First-principles data

HSE predicts that triclinic Ba2LaRuO6 (P-1) has a calculated electronic band gap of 2.21 eV. PBEsol+DMFT predicts that rhombohedral Fe3Co2Sn3 (R3m) (under 3 GPa) has a calculated electronic band gap of 0.00 eV.